DFT results

GGA-PBE predicts that ZnSrBaTeO6 (F-43m) (remark: doubtful: the cell and its end members may not have kept one structure) has an energy of mixing from Ba2ZnTeO6 and Sr2ZnTeO6 in the Fm-3m structure of 6.396 meV/atom.